{"compound": "monoclinic Y₃PSbAs", "space_group": "#12", "method": "HSE06", "formation enthalpy [eV/atom]": -1.65}
{"compound": "hexagonal NaO", "space_group": "#194", "system": "N at the O position, 1 in 16", "method": "HSE06", "net spin magnetic moment per cell [μ_B]": 1, "largest local magnetic moment (spin contribution) [μ_B]": 0.488}